[TM] RhIr₂Te₆ (C2/m), Sb atom occupying an Ir lattice site, 1 in 12 (remark: doubtful: it includes the strain energy of another functional's geometry): substitution energy = 1.7 eV
[WC] B3 MgSe: mean atomic volume = 26 Å³ per atom
[GGA-PBEsol] Rb5NaO2Te (P4/mmm), neutral Rb vacancy (12-fold site), 36-atom cell, from the pure elements: defect formation enthalpy ΔH_f = 2.0 eV
[vdW-DF2] scheelite YNbO₄, (101) facet, 4.7 Å film: E_vac − E_VBM = 6.2 eV
[GGA-PBEsol] La₂RuAlO₆ (R3̄): calculated E_g = 0.0 eV
[vdW-DF-cx] MnNiS₄ (C2/m) (remark: doubtful: it includes the strain energy of another functional's geometry): ΔE_f = -0.6 eV per atom
[r2SCAN meta-GGA] TaV₂ (P6₃/mmc): electronic density of states near the Fermi level (within about 0.4 eV) = 0.983 states/eV per atom
[r2SCAN+SOC] LaRh2CoGa4 (R-3m), neutral Rh interstitial, 32-atom cell: electronic density of states near the Fermi level (within about 0.4 eV) = 0.485 states/eV per atom
[MACE-MPA-0 (machine-learned potential)] Sr₂IrNiO₆ (I4/m), (100) facet, 10.9 Å film: surface energy γ = 1.1 J m⁻²
[HSE06 hybrid DFT] Na₂SiTeO₆ (R3), vanadium atom occupying a Te lattice site, 1 in 4: cell parameter a = 4.972 Å, c lattice constant = 15.84 Å, average of the 6 shortest interatomic distances from the doping site = 1.858 Å, change in average atomic volume = -0.985 %
[r2SCAN+D3(BJ)] BaHfP₂O₈ (C2/m), As atom occupying a P lattice site, 1 in 6: substitution energy = 4.2 eV
[HSE06 hybrid DFT] ordered GeZr₀.₅Ti₀.₅O₃ (R3m), Li atom occupying a Ge lattice site (site 2 of 2), 1 in 6: cell parameter a = 5.615 Å, c lattice constant = 14.54 Å, average of the 3 shortest interatomic distances from the doping site = 1.993 Å, change in average atomic volume = 0.216 %
[PET-OMAD-S (machine-learned potential)] Ca₅Pd₄Au (P4/mmm): single-crystal elastic constant C44 = 28.52 GPa, polycrystalline Poisson's ratio ν (Hill average) = 0.333, longitudinal wave velocity of the polycrystalline aggregate = 3.701 km/s, speed of sound (shear waves, polycrystal) = 1.853 km/s, elastic-constant Debye temperature T_D = 223.5 K
[GGA-PBEsol] Hf3Zr2S9Te, Sb substituting for S (site 3 of 9) in a sheet, 1 in 18: workfunction = 5.4 eV
[PET-MAD-S 1.6 (machine-learned potential)] Nb₅Te₄ (I4/m), Re atom occupying a Nb lattice site (12-fold site), 1 in 25: substitution energy = 0.8 eV
[B1WC] Li₃SbO₄ (P2/c): calculated E_g = 4.9 eV